DFT results

Task: estimate the r²SCAN+rVV10 result for bis(ethylbenzene)molybdenum adsorbed on a full inhibitor layer of butylphosphonic acid (bound by BuPO3H2 → PC4H10O3* + ½ H2; 5.6 per nm²) on bare TiN(100) slab (A = 1.78 nm² per cell) (remark: not checked against measurements).
Answer: molecular adsorption energy (negative if bound) -0.51 eV

Q: What does rev-vdW-DF2//r²SCAN+rVV10 give for MoOF4 adsorbed on a full inhibitor layer of aniline (bound by aniline → C6H6N* + ½ H2; 2.6 per nm²), less one molecule per cell, on bare molybdenum(110) (A = 1.54 nm² per cell) (remark: not checked against measurements)?
A: The molecular adsorption energy (negative if bound) is -4.25 eV.

Q: What does rev-vdW-DF2//r²SCAN+rVV10 give for tetraisopropoxohafnium adsorbed on a full inhibitor layer of (dimethylamino)trimethylsilane (bound by SiMe3(NMe2) + H* → SiC3H9* + C2H7N; 2.8 per nm²), less one molecule per cell, on amorphous SiO2 surface with an OH density of 4.1 nm⁻² (A = 1.45 nm² per cell) (remark: not checked against measurements; crowded by its periodic images; one patch of a glass that a learned potential made; the slab has a lower form)?
A: The molecular adsorption energy (negative if bound) is -0.80 eV.

Task: estimate the optB88-vdW//r²SCAN+rVV10 result for Mo(CO)6 adsorbed on a full inhibitor layer of pyridine (bound by pyridine → C5H4N* + ½ H2; 4.7 per nm²) on bare tungsten(110) (A = 1.48 nm² per cell) (remark: not checked against measurements).
Answer: molecular adsorption energy (negative if bound) -0.54 eV

Task: estimate the optB88-vdW//r²SCAN+rVV10 result for dimethylbis(methylcyclopentadienyl)hafnium adsorbed on amorphous Si3N4 film surface with NH2 and NH site densities of 4.3 and 4.3 nm⁻², respectively (A = 2.33 nm² per cell) (remark: not checked against measurements; one patch of a glass that a learned potential made; the slab has a lower form).
Answer: molecular adsorption energy (negative if bound) -1.00 eV

Q: What does optB88-vdW//r²SCAN+rVV10 give for tricarbonyl(2,3-dimethylbutadiene)ruthenium adsorbed on a full inhibitor layer of aniline (bound by aniline → C6H6N* + ½ H2; 5.4 per nm²), less one molecule per cell, on bare Cu(111) (1.48 nm² cell) (remark: not checked against measurements)?
A: The molecular adsorption energy (negative if bound) is -0.67 eV.

Task: estimate the r²SCAN+rVV10 result for bis(ethylcyclopentadienyl)ruthenium adsorbed on a full inhibitor layer of trimethoxy(propyl)silane (bound by Si(nPr)(OMe)3 + H* → SiC5H13O2* + CH4O; 2.5 per nm²), less one molecule per cell, on amorphous HfO2 with 6.7 OH per nm² (1.19 nm² cell) (remark: not checked against measurements; one patch of a glass that a learned potential made).
Answer: molecular adsorption energy (negative if bound) -1.02 eV

Task: estimate the rev-vdW-DF2//r²SCAN+rVV10 result for H2 adsorbed on amorphous MoO3 with 4.1 OH per nm² (a model of molybdenum's native oxide), carrying the product of Mo(CO)6 → Mo(CO)5* + CO (A = 1.46 nm² per cell) (remark: not checked against measurements; one patch of a glass that a learned potential made; the precursor's own reaction is doubtful).
Answer: molecular adsorption energy (negative if bound) -0.12 eV

Task: estimate the optB88-vdW//r²SCAN+rVV10 result for tetrakis(dimethylamido)hafnium adsorbed on a full inhibitor layer of butanethiol (bound by BuSH + OH* → C4H9S* + H2O; 2.7 per nm²), less one molecule per cell, on amorphous TiO2 with 4.1 OH per nm² (1.46 nm² cell) (remark: not checked against measurements; one patch of a glass that a learned potential made).
Answer: molecular adsorption energy (negative if bound) -2.02 eV

Task: estimate the optB88-vdW//r²SCAN+rVV10 result for N,N-dimethylaniline adsorbed on amorphous Al2O3 surface with an OH density of 7.2 nm⁻² (A = 1.11 nm² per cell) (remark: not checked against measurements; one patch of a glass that a learned potential made; the slab has a lower form).
Answer: molecular adsorption energy (negative if bound) -1.54 eV

Q: What does rev-vdW-DF2//r²SCAN+rVV10 give for SiH2Cl2 adsorbed on bare Ge(100) in the p(2×2) buckled-dimer reconstruction (A = 1.28 nm² per cell) (remark: this method missed its lab check on desorption)?
A: The molecular adsorption energy (negative if bound) is -0.41 eV.

Task: estimate the optB88-vdW//r²SCAN+rVV10 result for hexamethyldisilazane adsorbed on bare Ru(0001) (1.01 nm² cell) (remark: not checked against measurements).
Answer: molecular adsorption energy (negative if bound) -0.88 eV

Q: What does r²SCAN+rVV10 give for tetrakis(dimethylamido)hafnium adsorbed on a full inhibitor layer of ethanol (bound by EtOH + OH* → C2H5O* + H2O; 5.6 per nm²), less one molecule per cell, on Cu2O(100) with a bridging OH density of 5.6 nm⁻², as a model of the native oxide on Cu (A = 1.43 nm² per cell) (remark: not checked against measurements)?
A: The molecular adsorption energy (negative if bound) is -0.68 eV.

Q: What does r²SCAN+rVV10 give for HfCl4 adsorbed on bare tantalum(110) (A = 1.23 nm² per cell)?
A: The molecular adsorption energy (negative if bound) is -3.27 eV.

Task: estimate the optB88-vdW//r²SCAN+rVV10 result for (cyclopentadienyl)trimethoxohafnium adsorbed on AlN(0001) slab in which three of every four top aluminum atoms carry NH2 and the fourth carries NH3 (A = 1.00 nm² per cell) (remark: not checked against measurements; the polar slab has an unscreened field).
Answer: molecular adsorption energy (negative if bound) -0.92 eV

Q: What does r²SCAN+rVV10 give for HfCl4 adsorbed on a full inhibitor layer of acetylacetone (enol) (bound by Hacac + OH* → C5H7O2* + H2O; 3.1 per nm²) on amorphous Ta2O5 surface with an OH density of 4.7 nm⁻² (A = 1.27 nm² per cell) (remark: not checked against measurements; one patch of a glass that a learned potential made; the slab has a lower form)?
A: The molecular adsorption energy (negative if bound) is -1.88 eV.